Crystal & Space group & Case & Method & Remark & Result & expt. \\
\hline
4H-SiC & P63mc & interstitial Si, net spin 1 μB at charge -1 and 0 μB at charge -2 & DD-r2SCAN & one charge is never the lowest (negative U) & (-/2-) CTL above the VBM 3.06 eV; (-/2-) CTL below the CBM 0.44 eV & - \\
anatase O$_{2}$Ti & - & vanadium-on-Ti substitution, in its lowest form at each charge & DD-r2SCAN & not checked against measurements & acceptor ionization energy (0/-) 3.08 eV; pressure coefficient of ε(0/-1) − E$_{V}$ 15 meV/GPa; pressure coefficient of E$_{C}$ − ε(0/-1) -16 meV/GPa & - \\
HfO2 & Pca21 & C on O's site, on the 4a site with 4 Hf + 3 O neighbours at a mean 2.33 Å & DD-RSH-CAM & an unsure finite-size correction & (6+/4+) CTL above the VBM 3.09 eV; (6+/4+) CTL below the CBM 4.01 eV & - \\
A-La$_{2}$O$_{3}$ & - & Pd$_{\mathrm{i}}$ center & r2SCAN with HSE06 band edges & a lower state may be missing; less sure for a partly filled d or f shell; r2SCAN misplaces the host's 4f levels; the host's gap may be too narrow & (2+/+) CTL above the VBM 2.15 eV; (2+/+) CTL below the CBM 3.14 eV; (+/0) CTL above the VBM 2.67 eV; donor ionization energy (+/0) 2.61 eV & - \\
an adatom of Au on free-standing monolayer SnO & - & - & HSE & the defect holds the carrier little better than the perfect sheet does; such values missed their lab check & (2+/+) CTL above the VBM -0.47 eV; (2+/+) CTL below the CBM 4.46 eV; charge-state transition energy E(+2/+1) on the absolute vacuum scale -6.57 eV; (-/2-) CTL above the VBM 4.45 eV; (-/2-) CTL below the CBM -0.46 eV; charge-state transition energy E(-1/-2) on the absolute vacuum scale -1.65 eV & - \\
double N substitution at adjacent upper and lower S sites of an isolated 2H-MoS$_{2}$ monolayer & - & - & HSE & such values missed their lab check & acceptor ionization energy (0/-) 1.88 eV; (0/-) CTL below the CBM 0.34 eV; charge-state transition energy E(0/-1) on the absolute vacuum scale -4.49 eV & - \\
zinc-blende GaSb & - & Ge$_{\mathrm{Sb}}$ center & HSE06 + a hydrogenic model with r2SCAN's band mass & an unsure finite-size correction; spin-orbit coupling matters here, and is left out; not checked against measurements & acceptor ionization energy (0/-) 0.02 eV; (0/-) CTL below the CBM 0.86 eV & GaSb (F-43m): defect level above the valence band 9.5 meV (for Ge, acceptor, Sb site) \\
Ga on Ge's site in free-standing monolayer GeSe (puckered) & - & - & HSE & such values missed their lab check & (+/0) CTL above the VBM 0.52 eV; donor ionization energy (+/0) 1.39 eV; charge-state transition energy E(+1/0) on the absolute vacuum scale -4.60 eV; acceptor ionization energy (0/-) 0.97 eV; (0/-) CTL below the CBM 0.94 eV; charge-state transition energy E(0/-1) on the absolute vacuum scale -4.14 eV & - \\
diamond (C) & - & N$_{\mathrm{C}}$–O$_{\mathrm{C}}$ complex, in its lowest form at each charge & r²SCAN & - & acceptor ionization energy (0/-) 3.77 eV; pressure coefficient of ε(0/-1) − E$_{V}$ 4 meV/GPa; pressure coefficient of E$_{C}$ − ε(0/-1) 1 meV/GPa & - \\
rutile O$_{2}$Sn & - & Ag$_{\mathrm{Sn}}$ center, in its lowest form at each charge & HSE & not checked against measurements & (+/0) CTL above the VBM 0.89 eV; pressure coefficient of ε(+1/0) − E$_{V}$ 16 meV/GPa; pressure coefficient of E$_{C}$ − ε(+1/0) 39 meV/GPa & - \\
substrate-free 1L-InSe with one adsorbed Pt atom & - & - & r2SCAN+rVV10 & such values missed their lab check & (+/0) CTL above the VBM 0.02 eV; donor ionization energy (+/0) 2.05 eV; charge-state transition energy E(+1/0) on the absolute vacuum scale -6.25 eV; acceptor ionization energy (0/-) 2.13 eV; (0/-) CTL below the CBM -0.06 eV; charge-state transition energy E(0/-1) on the absolute vacuum scale -4.14 eV & - \\
zinc-blende Ge$_{0.5}$Si$_{0.5}$ & - & Ag$_{\mathrm{Ge}}$ center & HSE & less sure for a partly filled d or f shell & (+/0) CTL above the VBM 0.17 eV; donor ionization energy (+/0) 0.92 eV; acceptor ionization energy (0/-) 0.52 eV; (0/-) CTL below the CBM 0.57 eV & - \\